Computed values

Calculations on the Se_Cl defect (site 2 of 2) in TlCdCl3 (Imma) (1/18 substitution) with DFT (r2SCAN) yield a net spin moment of the cell of 1 μB and a largest spin moment on one atom of 0.585 μB.
With r2SCAN+rVV10, we obtain for the N_O defect (site 3 of 8) in Y2TaNbO8 (P1) (1/24 substitution) a net spin moment of the cell of 1 μB and a largest spin moment on one atom of 0.646 μB.
Calculations on the neutral V_Ba defect (site 1 of 2) in Ba2F2BrI (P4mm) (24-atom supercell) with DFT (LDA) (remark: doubtful: the run may have ended in a false, metastable or unconverged electronic or spin state) yield a net spin moment of the cell of 0.000 μB and a largest spin moment on one atom of 0.000 μB.
With hybrid DFT (HSE06), we obtain for the neutral V_Ga defect (next to 4 As) in In3Ga4P4As3 (R3m) (42-atom supercell) (remark: doubtful) a net spin moment of the cell of 0.500 μB and a largest spin moment on one atom of 0.067 μB.
Calculations on a neutral In vacancy (site 2 of 6) in In6Al2P5As3 (P1) (32-atom cell) with DFT (r2SCAN) (remark: doubtful: the moment doesn't fit the electron count, so bands are partly filled on this k-mesh) yield a net spin moment of the cell of 1.582 μB and a largest spin moment on one atom of 0.382 μB.
Calculations on the Be_Ga defect in alpha-Ga2O3 (R-3c) (1/16 substitution) with DFT (r2SCAN) yield a net spin moment of the cell of 1 μB and a largest spin moment on one atom of 0.197 μB.
With DFT (r2SCAN), we obtain for the neutral H_i defect in AlNbO4 (C2/c) (24-atom supercell) a net spin moment of the cell of 1 μB.
With rev-vdW-DF2, we obtain for a vanadium atom occupying a Sn lattice site in HfSnSe4 (P-3m1) (1/6 substitution) (remark: doubtful) a net spin moment of the cell of 0.123 μB and a largest spin moment on one atom of 0.083 μB.
Calculations on the Al_Ge defect in NaGaGeS4 (I-4) (1/4 substitution) with TASK yield a net spin moment of the cell of 0.987 μB and a largest spin moment on one atom of 0.093 μB.
Calculations on the Ru_Al defect in rhombohedral LaAlO3 (dopant: Ru, 25%) with PBEsol+SOC yield a net spin moment of the cell of 0.967 μB, a largest spin moment on one atom of 0.683 μB and a largest orbital moment on one atom, in size of 0.123 μB.
With HISS, we obtain for a neutral Al vacancy (12-fold site) in Hf3CrAl2C2 (P3m1) (32-atom cell) a net spin moment of the cell of 7.358 μB and a largest spin moment on one atom of 2.601 μB.
With hybrid DFT (HSE06), we obtain for the Al_Zn defect (site 1 of 2) in MgZnSe2 (Cm) (biaxially strained by +0.8% in the (10-10) plane ({211} in cubic notation), substituted fraction 1/8) (remark: doubtful) a net spin moment of the cell of 0.000 μB and a largest spin moment on one atom of 0.000 μB.
With DSH, we obtain for the Ag_Ga defect in Ga2Se2Te (I4_1md) (1/12 substitution) (remark: doubtful) a net spin moment of the cell of 0.500 μB and a largest spin moment on one atom of 0.438 μB.
With DFT-PBEsol, we obtain for the neutral As_Cr defect in CrAsTe (P2_13) (24-atom supercell) a net spin moment of the cell of 20.96 μB and a largest spin moment on one atom of 2.897 μB.
Calculations on the Sb_Zn defect in wurtzite-stannite Cu2ZnSiSe4 (1/4 substitution) with PBEsol+D3 yield a net spin moment of the cell of 0.976 μB and a largest spin moment on one atom of 0.221 μB.
Calculations on the Ag_Zn defect in LiNbO3-type ZnTiO3 (R3c) (dopant: Ag, 12.5%) with DFT (r2SCAN) yield a net spin moment of the cell of 1 μB and a largest spin moment on one atom of 0.417 μB.